DFT results

formula  space group  case  method  result
Ni4Au  No. 166  at 4 GPa  DFT-LDA  density of electronic states g(E) within roughly 0.2 eV on either side of the Fermi level 1.618 states/eV per atom; electron spin polarization in an energy window around E_F -75.41 %; maximum atom-resolved spin moment 0.624 Bohr magnetons
MoPt3  No. 139  -  r²SCAN  density of electronic states g(E) within roughly 0.2 eV on either side of the Fermi level 0.722 states/eV per atom; Fermi-surface average of v_F 4.535 10⁵ m/s; free-carrier plasma energy averaged over all directions 5.382 eV; ab-plane unscreened plasma frequency 5.966 eV; free-carrier plasma energy in the c direction 3.967 eV; orientation-averaged ρλ product 8.982 10⁻¹⁶ Ω m²
CsHF  No. 12  +0.75% uniaxial strain along [100]  PET-OMAD-S (machine-learned potential)  strain energy E_s 0.146 meV/atom; uniaxial stress (tension positive) 0.271 GPa
B4AlPSb4  R3m  -  HSE  formation energy from the elements 0.29 eV/atom